First-principles data

HfNbFe$_3$Cu [R3m]
functional: DFT (r2SCAN)
formation enthalpy: -0.06 eV atom⁻¹

MgNiZrO4 [P4122]
functional: r2SCAN+U
formation enthalpy: -2.80 eV atom⁻¹

(101) iron monoaluminide surface [P4/mmm]
functional: DFT (r2SCAN)
work function Φ: 4.67 eV

CrTa2O6 [P21/c]
functional: r2SCAN+U
formation enthalpy: -2.91 eV atom⁻¹

Li$_3$BiO$_4$ [P4$_2$/mnm]
functional: hybrid DFT (HSE06)
calculated E$_g$^dir: 2.97 eV

Gd$_2$SnO$_5$ [R$\bar{3}$m]
functional: r2SCAN+rVV10
formation enthalpy: -2.94 eV atom⁻¹

Ir$_2$Cu$_2$AgZn$_4$Al [R$\bar{3}$m]
functional: r2SCAN+rVV10
net spin moment: 0.00 μB/atom

Ag$_3$PdGaO$_4$ [P2$_1$/m]
functional: DFT (r2SCAN)
calculated band-gap energy: 0.00 eV

Sr$_2$LaO$_3$ [C2/m]
functional: DFT (r2SCAN)
atomic volume: 17.1 Å³ per atom

VZnC [P21/m]
functional: DFT (r2SCAN)
formation enthalpy: -0.33 eV atom⁻¹

LiVMoO$_6$ [Cm]
functional: r2SCAN+rVV10
atomic volume: 11.4 Å³ per atom

TcClF3 [P21]
functional: r2SCAN+rVV10
crystal density: 3.78 g/cm³
ΔE vs. competing phases: 26 meV/atom
cohesive energy (E$_{coh}$): 4.15 eV atom⁻¹

CaSn(CO$_3$)$_2$ [P2$_1$/c]
functional: r2SCAN+rVV10
crystal density: 3.78 g/cm³
ΔE vs. competing phases: 92 meV/atom
cohesive energy (E$_{coh}$): 5.76 eV atom⁻¹

Pd$_3$B$_2$ [Pnnm]
functional: DFT (r2SCAN)
atomic volume: 12.1 Å³ per atom

YCoC [Cmcm]
functional: DFT (r2SCAN)
formation enthalpy: -0.18 eV atom⁻¹

Sc2Pd5Bi3 [P4/mmm]
functional: r2SCAN+rVV10
atomic volume: 22.1 Å³ per atom

Re$_3$C [Pnma], without spin polarization
functional: DFT (r2SCAN)
formation enthalpy: 0.21 eV atom⁻¹

Mn2Fe3Ge3 [Cmcm], (110) surface
functional: DFT (r2SCAN)
surface energy γ: 1.35 J m⁻²

K3VO4 [I-42m]
functional: DFT (r2SCAN)
net spin moment: 0.00 μB/atom

BiRu$_2$O$_5$ [Pnn2]
functional: r2SCAN+rVV10
formation enthalpy: -1.08 eV atom⁻¹

Cu2SnO5 [P1]
functional: r2SCAN+rVV10
crystal density: 5.89 g/cm³
ΔE vs. competing phases: 123 meV/atom
cohesive energy (E$_{coh}$): 4.28 eV atom⁻¹
density of states at the Fermi level: 0.14 per eV per atom

MgIn$_2$SnP$_4$ [I$\bar{4}$2m]
functional: r2SCAN+rVV10
net spin moment: 0.00 μB/atom

Sc$_3$TiMnP$_5$ [R$\bar{3}$m]
functional: r2SCAN+rVV10
remark: the magnetic order is undecided
largest local moment: 3.32 μB
μ$_{0M}$: 0.23 T
abs(P(E$_F$)): 7 %
ferromagnetic stabilization energy relative to the lowest competing magnetic order: 0.0 meV per magnetic atom

W$_4$CrCo$_6$Si [R$\bar{3}$m]
functional: DFT (r2SCAN)
formation enthalpy: -0.02 eV atom⁻¹